DFT results

compound & system & method & remark & H$_{rel}$ (298 K, separated reactants as zero) [kJ/mol] \\
\hline
the reactant complex of the gas-phase protolysis HfF4 + CH3SH → Hf(CH3S)F3 + HF & singlet & PBE0-D3(BJ)//ωB97X-D3(BJ) & not checked against measurements & -57.9 \\
an intermediate of the gas-phase ligand exchange BBr3 + Al(CH3)2Cl → BBr2Cl + Al(CH3)2Br & singlet, with both the old and the new bonds & r²SCAN-D4//ωB97X-D3(BJ) & not checked against measurements & -34.4 \\
the product complex of the gas-phase silylation Ti(CH3)Cl3 + SiH2Cl2 → Ti(SiHCl2)(CH3)Cl2 + HCl & singlet & PW6B95-D3(BJ)//ωB97X-D3(BJ) & not checked against measurements & 145.8 \\